Simulation summary

Q: What does a photodiode's simulation (drift-diffusion, with HSE06's gap and AMSET on r2SCAN's bands) give for CsPbBr3 (Pnma)?
A: The bandwidth-efficiency product is 0.00 GHz and the QE at 670 nm is 0.00 %.

Task: estimate the a photodiode's simulation (drift-diffusion, with HSE06's gap and carriers and r2SCAN's spectrum) result for ZnIn2SiN4 (No. 121).
Answer: bandwidth-efficiency product 0.00 GHz

Q: What does a photodiode's simulation (drift-diffusion, with HSE06's gap and carriers and r2SCAN+rVV10's spectrum) give for scheelite zirconium germanate?
A: The bandwidth-efficiency product is 0.00 GHz and the QE at 980 nm is 0.00 %.

Q: What does a photodiode's simulation (drift-diffusion, with HSE06's gap and AMSET on r2SCAN's bands) give for ScIn3S6 (No. 146)?
A: The bandwidth-efficiency product is 0.00 GHz and the QE at 580 nm is 0.00 %.